DFT results

Ba2Sr2Ga2TiTeO12 (space group R-3m, #166); r2SCAN; heat of formation -2.62 eV/atom
Pd7Te3 (space group C2/m, #12); r2SCAN; heat of formation -0.21 eV/atom
Cs3Bi2Ta3O12 (space group C2/m, #12); r2SCAN; heat of formation -2.42 eV/atom
K2PbZnO4 (space group P2/c, #13); r2SCAN; heat of formation -1.42 eV/atom